Computed values

crystal & system & method & remark & result \\
\hline
amorphous Ga-Zn mixed oxide with a molar Ga-to-Zn ratio of 1:2 & O atom (bonded to 4 Zn; 3.01 Å from the defect) at an O vacancy with one H 3.9 Å away (charge -1; as H on metal; the missing O was bonded to 4 Zn; the metals nearest to the vacant site are Zn at 1.6 Å, Zn at 1.8 Å, Zn at 1.9 Å, Zn at 2.1 Å and Zn at 2.9 Å) & r²SCAN & such values missed their lab check; a learned potential made the glass; it may ionize in a larger cell; metals trap two of the electrons, and in HSE06 such forms are almost never as stable as charge +1 & quadrupole coupling C_Q of ¹⁷O -2.53 MHz; field-gradient asymmetry η 0.45 \\
amorphous In-Ga-Zn-O (In:Ga:Zn = 2:1:3) & O atom (bonded to 3 In and 1 Zn; 3.95 Å from the defect) at interstitial H (charge +1; as a hydroxyl; nearest metals Zn at 2.6 Å, Ga at 2.8 Å, In at 2.8 Å, In at 2.8 Å and Ga at 2.9 Å) & HSE06 on r²SCAN geometries & such values missed their lab check; a learned potential made the glass; includes a lasting rearrangement of the glass & quadrupole coupling C_Q of ¹⁷O 3.15 MHz \\
amorphous Ga-Zn oxide (Ga:Zn = 1:1) & O atom (bonded to 3 Ga at 1.84 to 1.98 Å), defect-free, quenched sample 4 & LAK on r²SCAN geometries & such values missed their lab check; a learned potential made the glass & quadrupole coupling C_Q of ¹⁷O 4.72 MHz \\
amorphous In-Ga-Zn oxide (In:Ga:Zn = 1:3:6) & O atom (bonded to 2 Ga and 2 Zn at 1.89 to 2.50 Å), defect-free, quenched sample 6 & LAK on r²SCAN geometries & such values missed their lab check; a learned potential made the glass & quadrupole coupling C_Q of ¹⁷O -2.54 MHz \\
amorphous In-Ga-Zn-O (In:Ga:Zn = 2:3:1) & O atom (bonded to 2 Ga and 1 Zn; 3.11 Å from the defect) at interstitial H (charge +1; as a hydroxyl; nearest metals Ga at 2.3 Å, Zn at 2.5 Å, In at 2.6 Å, Ga at 3.0 Å and In at 3.2 Å) & LAK on r²SCAN geometries & such values missed their lab check; a learned potential made the glass & quadrupole coupling C_Q of ¹⁷O 4.28 MHz \\
amorphous In-Ga-Zn-O (In:Ga:Zn = 3:2:1) & O atom (bonded to 1 In, 1 Ga and 1 Zn; 3.67 Å from the defect) at interstitial H (charge -1; as H on metal; nearest metals Ga at 1.5 Å, In at 2.3 Å, Ga at 3.4 Å, Ga at 3.7 Å and Zn at 3.8 Å) & HSE06 on r²SCAN geometries & such values missed their lab check; a learned potential made the glass; usually not the lowest form at this charge; includes a lasting rearrangement of the glass & quadrupole coupling C_Q of ¹⁷O 6.39 MHz \\
amorphous Ga-Zn mixed oxide with a molar Ga-to-Zn ratio of 2:1 & O atom (bonded to 3 Ga and 1 Zn; to 2 Ga and 1 Zn without the defect; 3.02 Å from the defect) at an O vacancy with one H 2.6 Å away (charge -1; as H on metal; the missing O was bonded to 3 Ga; the metals nearest to the vacant site are Ga at 1.4 Å, Ga at 1.6 Å, Ga at 2.2 Å, Ga at 3.4 Å and Zn at 3.4 Å) & LAK on r²SCAN geometries & such values missed their lab check; a learned potential made the glass; metals trap two of the electrons; the sign means little, as η is near 1 & quadrupole coupling C_Q of ¹⁷O -2.97 MHz \\
amorphous Ga-Zn mixed oxide with a molar Ga-to-Zn ratio of 5:1 & O atom (bonded to 3 Ga; 2.95 Å from the defect) at an O vacancy holding one H (charge +1; as H on metal; the missing O was bonded to 2 Ga and 1 Zn; nearest metals Ga at 1.7 Å, Zn at 2.0 Å, Ga at 2.5 Å, Ga at 2.8 Å and Ga at 3.2 Å) & r²SCAN & such values missed their lab check; a learned potential made the glass & quadrupole coupling C_Q of ¹⁷O 5.35 MHz; field-gradient asymmetry η 0.22 \\